First-principles data

Task: estimate the r2SCAN result for substitutional sulfur on the oxygen site in hafnium oxide HfO2 (space group P42/nmc, No. 137) (remark: this charge state isn't settled).
Answer: distance from the S atom to its nearest neighbour, Hf (charge -2) 2.39 Å, displacement of the S atom from the lattice site (charge -2) 0.43 Å, distance from the S atom to its nearest neighbour, Hf (charge -4) 2.40 Å and displacement of the S atom from the lattice site (charge -4) 0.32 Å